First-principles data

I41/a SrAu2O4(100) on P63mc GaN(10-10) by r2SCAN+rVV10 -> work of separation 2.18 J/m², shortest distance across 1.49 Å, interface dipole 0.52 eV